[HSE03] (110) orthorhombic AgYSrSSe2 surface (Cmcm), t_film = 11.8 Å: calculated smallest direct gap = 2.503 eV